Simulation summary

1. Lu3Ga5O12 (space group Ia-3d), (110) surface: r2SCAN+rVV10 ionization potential 5.95 eV
2. YSbO4 (space group P2/c), (11-1) surface: r2SCAN ionization potential 7.13 eV
3. ZnSi₂PN₅ (space group P2₁), (100) surface plane: r2SCAN ionization potential 5.26 eV
4. BaNiO₃ (barium nickel trioxide) (space group Pnma), (011) surface plane, no spin: r2SCAN ionization potential 3.88 eV
5. YBiTe3 (space group Fddd), (001) surface: r2SCAN ionization potential 5.26 eV
6. ordered Ba₀.₂₅Ca₀.₇₅Se (space group R3̄m), (011̄8) surface plane: r2SCAN+rVV10 ionization potential 4.76 eV
7. K2GeTe4 (space group Pnma), (101) surface: r2SCAN ionization potential 4.36 eV